Calculated properties

At the r²SCAN level, HfZrTi2O8 (Cm, #8) (shear strain of +3.38% between the [010] and [100] directions) (remark: doubtful) shows a mean electron effective mass of 2.38 m_e.
At the GGA-PBEsol level, BaCaSn2O6 (Pm, #6) shows a mean electron effective mass of 0.19 m_e.
According to GLLB-SC, ordered Ge0.5Si0.5O2 (P21, #4) ((001) plane strained biaxially by +1.5%) has a mean electron effective mass of 0.68 m_e.
At the GGA-PBE level, MgCdZn2O4 (Cm, #8) ((001) plane strained biaxially by -1%) shows a mean electron effective mass of 0.17 m_e.
According to AM05, ordered In0.5Ga0.5N (P3m1, #156) ((11-20) plane strained biaxially by -1.5%) has a mean electron effective mass of 0.07 m_e.
According to LDA (VWN), alpha-LiAlO2 (R-3m, #166) has a mean electron effective mass of 0.51 m_e.
At the GGA-PBEsol level, ordered Hf0.5Zr0.5O2 (Pc, #7) ((010) plane strained biaxially by -1%) shows a mean electron effective mass of 1.92 m_e.
At the rev-vdW-DF2 level, Sn2SbVO6 (Amm2) (on the lattice of Sn2SbNbO6) (remark: doubtful) shows a mean electron effective mass of 0.49 m_e.